DFT results

We ran r2SCAN on r2SCAN+rVV10 geometries on the reaction Si-CH3 + HCl → Si-Cl + CH4 of one molecule with one Si-CH3 bond in organosilicate glass (SiCOH) with one methyl group to three Si (modelled as Si30C10O55H30) (at one 1.84 Å bond picked for a low transition state, with the attacked Si bonded to 3 O and 1 C, and the leaving C to 3 H and 1 Si at angles of 111°, 111° and 111° to the bond) (remark: not checked against measurements; the glass is a bond-switching model) and found that its initial-state energy (molecule next to the bond) referenced to the free gas and the bare glass is -0.24 eV. We ran LAK + Boltzmann transport with a constant relaxation time on tetragonal YNi₂B₂C (yttrium nickel borocarbide) (space group I4/mmm) (relaxed using the r2SCAN functional) (remark: the same calculation in r2SCAN missed its lab check on Hall coefficients for a constant mean free path) and found that its ordinary RH (B ∥ a, B → 0, 295 K) is -1.54 ×10⁻¹⁰ m³/C, its ordinary weak-field Hall coefficient at 295 K with the field along the c axis (negative for electron-like carriers) is -1.51 ×10⁻¹⁰ m³/C and its ordinary Hall coefficient R0 in the weak-field limit at 295 K, averaged over directions (negative for electron-like carriers) is -1.53 ×10⁻¹⁰ m³/C.